DFT results

* LiAgMgGeTe4 (I-4): r2SCAN volume 32 Å³/atom